trigonal intermetallic Nb3WCr8 [P3m1], vanadium dopant on a Nb site (next to 12 Cr, 3 Nb and 1 W), 1/9 substitution; DFT (r2SCAN); density of states within about 0.4 eV of the Fermi level: 1.105 states/eV per atom
rhombohedral manganese cobalt silicide (Mn3Co3Si2) [R3m], (11-20)-oriented surface, 7.9 Å slab; hybrid DFT (HSE06); computed band gap: 0.00 eV
4H-Ag [P63/mmc], (11-20) surface, 8.6 Å film; DFT (LDA) (remark: doubtful: it includes the strain energy of another functional's geometry); surface energy: 1.27 J/m2; vs observed: Ag (Fm-3m): mean surface energy 1.1 J/m² (at the melting point)
monoclinic Cd2Zn3SSe4(100) slab [C2], 9.1 Å slab; hybrid DFT (HSE06); computed smallest direct gap: 1.974 eV
monoclinic cesium silver iodide (Cs3Ag2I) [C2/c]; hybrid DFT (HSE06); mean distance from Ag to its 6 nearest neighbours: 3.923 Å
tetragonal Sc4GeSe3 [I4/mmm]; DFT (r2SCAN); density of states within about 0.4 eV of the Fermi level: 0.411 states/eV per atom
tetragonal barium iridium germanide (BaIrGe) [P4/nmm], (100)-oriented surface, 8.4 Å slab; DFT (PBEsol); surface energy: 0.82 J/m2
Heusler ScPd2Al [Fm-3m], Si dopant on an Al site, 1/8 substitution; hybrid DFT (HSE06); density of states within about 0.4 eV of the Fermi level: 0.377 states/eV per atom
orthorhombic intermetallic CrIr5 [Amm2]; DFT (r2SCAN); density: 20.26 g/cm³; mean distance to the nearest neighbour: 2.652 Å; lattice constant a: 4.324 Å; lattice constant b: 2.719 Å; lattice constant c: 14.13 Å; mean distance from Ir to its 12 nearest neighbours: 2.701 Å
Fe2Pd8Au, (001) film, about 12 Å thick (on the ordered crystal's own axes), with Ni for the outermost Pd; HSE12s; computed band gap: 0.00 eV
tetragonal intermetallic TiVCrMn [P4mm]; HSE12s (remark: doubtful: a missing or small moment may come from starting with too little spin, or none); density of states within about 0.2 eV of the Fermi level: 0.870 states/eV per atom
trigonal titanium tantalum indium carbide (Ti3TaIn2C2) [P3m1]; r²SCAN+SOC (remark: doubtful: it includes the strain energy of another functional's geometry); energy of formation: -0.77 eV/atom